WC gives tetragonal GeP2Pb [I-42d] a volume of 23 Å³/atom.
GGA-PBEsol predicts that cubic CoMn7 [Fm-3m] (remark: not the ground state; doubtful) has a volume of 10 Å³/atom.
GFN1-xTB (tight binding) gives orthorhombic As3BiGa4 [Amm2] (Amm2 ordering) a volume of 27 Å³/atom.
MS-B86bl gives trigonal AgAl4Ni [P3m1] a volume of 15 Å³/atom.
HSE06 gives trigonal As3B4Ga2Sb3 [P3m1] a volume of 19 Å³/atom.
MACE-MPA-0 (machine-learned potential) gives hexagonal Co3SiTa2 [P63/mmc] a volume of 13 Å³/atom.
GGA-PBEsol gives Rb2LiCrI6 [P-3m1] (-2.25% biaxial strain in the (0001) plane) a volume of 36 Å³/atom.
HSE06 gives orthorhombic MgPbSe2 [Pmc21] a volume of 32 Å³/atom.
GGA-PBEsol gives tetragonal SnTaTi2 [P42/mmc] a volume of 18 Å³/atom.
HSE06 gives YNi2B2 [Fddd] (-1% uniaxial strain along [001]) a volume of 12 Å³/atom.
GAM gives Ga2SbP [Pmc21] a volume of 26 Å³/atom.
GGA-PBEsol predicts that tetragonal Br2I4Rb2W [I4/mmm] has a volume of 36 Å³/atom.